DFT results

r²SCAN run on Si2C in Cm, N substituting for C (site 1 of 4), 1 in 12 finished: lattice parameter along the a axis = 14.62 Å, b = 3.300 Å, lattice parameter c = 7.261 Å, average bond length at the dopant site (2 nearest neighbors) = 1.570 Å, per-atom volume change ΔV/V_0 = -0.239 %
HSE06 run on MgRh2 in Fd-3m, In_Mg, substituted fraction x = 1/8 finished: near-Fermi-level density of states (DOS, window half-width ≈ 0.4 eV) = 0.564 states/eV per atom
vdW-DF2 run on ScFe6Ge4 in R-3m (remark: not the ground state) finished: magnetic moment = 0.99 μ_B/atom
PBEsol run on Sc3Cu3SiGe2 (10-10) in P-62m, 5.6 Å slab finished: work function Φ = 3.38 eV
HSE06 run on AuSn2Sb in R3m finished: calculated band gap E_g = 0.00 eV
r²SCAN run on TiCoAl (001) in Cmcm, 8.0 Å slab finished: surface energy per unit area = 2.14 J/m^2
PBEsol run on Y2CuAs2 in P63/mmc finished: B_0 = 97 GPa
HSE06 run on Rh5Si3 in Pbam finished: near-Fermi-level density of states (DOS, window half-width ≈ 0.4 eV) = 0.343 states/eV per atom
rev-vdW-DF2 run on InSnCrF6 in P3, nanosheet, layer count 2 finished: mean distance to the closest neighbouring atom = 2.000 Å, thickness excluding van der Waals radii = 9.183 Å, mean interlayer d-spacing = 5.535 Å
PBEsol run on PdNiF6 in R-3 finished: atomic volume = 11.7 Å³/atom
HSE06 run on Na5H4F (110) in C2/m, 9.5 Å slab finished: surface energy per unit area = 0.58 J/m^2
HISS run on Ta6Mo in R-3m, Nb substituting for Ta (next to 3 Mo and 11 Ta), 1 in 24 finished: near-Fermi-level density of states (DOS, window half-width ≈ 0.4 eV) = 0.865 states/eV per atom
PBEsol run on RhAu2Zn3 (110) in P4/mmm, 6.4 Å slab finished: work function Φ = 4.81 eV
PBEsol+DMFT run on CaV4O10 in Pm finished: largest long-lived d-shell local moment in the paramagnetic state = 0.998 μ_B, highest instantaneous on-site magnetic moment of the d electrons = 1.612 μ_B
PBEsol run on ScSbTe (010) in Pnma, 6.1 Å slab finished: surface energy per unit area = 0.86 J/m^2
PBEsol run on Pd2AgCu3, (101)-oriented film, ~8 Å thick ({310} of the parent cubic lattice), outermost Cu replaced by Ni finished: work function Φ = 4.65 eV